Simulation summary

formula, symmetry, method, result
Mg₅Pd₄Zn₄, I4/m, r2SCAN, reflectance (450 nm) 69 %; reflectance (550 nm) 69 %; reflectance (633 nm) 78 %; reflectance (650 nm) 79 %
Au₆GaGe, P-1, r2SCAN, interband ε2 (0.5 eV) 91; interband ε2 (0.75 eV) 78; interband ε2 (1 eV) 64; interband ε2 (1.25 eV) 44; interband ε2 (1.5 eV) 33; interband ε2 (2 eV) 19